Simulation summary

According to r2SCAN meta-GGA, NbLaAsO (P4/nmm) (remark: metallic, and in good metals electrons carry most of the heat) has a Pugh ratio (K/G) of 2.03, a longitudinal wave velocity of 4.86 km s⁻¹, a vt of 2.65 km s⁻¹, an average elastic wave velocity vm of 2.96 km s⁻¹, a Debye temperature of 327 K and a minimum phonon thermal conductivity of 0.78 W/(m K).
According to r2SCAN meta-GGA, CuRh2La2Ge3 (Amm2) has an average imaginary part of the interband relative permittivity (800–2500 nm) of 23.
According to r2SCAN + SOC, hexagonal CsCdCl3 (P63/mmc) has a valence-band spin splitting of 0.00 meV, a k-linear spin-splitting coefficient of the valence band of 0.00 eV Å, a CB spin splitting of 0.00 meV and a linear spin-splitting coefficient of the conduction band of 0.00 eV Å.
At the r2SCAN+rVV10 level, KAg5Cl8 (P-1) shows an effective mass mn* for electrons 14° away from [1−10] of 1.4 m_e, an electron effective mass at 16° from the normal to the ab plane of 2.1 m_e and an effective mass mn* for electrons 31° away from [111] of 19 m_e.
At the r2SCAN+U shifted to the HSE06 gap level, Ni2SeO3F2 (Pnma) shows a na(589 nm) of 1.87, an index of refraction along b at a wavelength of 589 nm of 1.91 and a real part of the refractive index for E ∥ c at 589 nm of 1.79.
According to r2SCAN+U, Li2NiO3 (C2/m) has an electron effective mass of 1.90 m_e.
According to r2SCAN meta-GGA, Rh3LaB (Pm-3m) has an ε1 at 633 nm of 12 and an imaginary part of the dielectric constant at a wavelength of 633 nm of 29.
At the r2SCAN meta-GGA level, SnTi4S8 (R-3m) shows a Ti 3d PDOS at EF (states/eV/Ti atom) of 1.21, a Sn 5s PDOS at EF (states/eV/Sn atom) of 0.051, a Sn 5p PDOS at EF (states/eV/Sn atom) of 0.10 and a S 3p PDOS at EF (states/eV/S atom) of 0.10.